Calculated properties

Crystal; System; Functional; Remark; Desorption energy of the etch product [eV]
fluorinated monoclinic ZrO2(-111), with 18.0 F per nm²; "reaction ZrH3* + F* → Zr vacancy + ZrH3F(g) at a top Zr atom (originally bonded to 6 F; already out on the surface, 6.4 Å from its lattice site), in a rebuilt form of the surface, 1.33 nm² cell"; HSE06-D3(BJ)//r2SCAN+rVV10; "not checked against measurements; includes a rearrangement of the surface; the surface has many rebuilt forms, and lower ones may exist; the surface is metastable, as it has a lower form"; 3.96